{"compound": "In4C", "space_group": "P-1", "method": "r2SCAN", "V/N [Å^3/atom]": 23.3}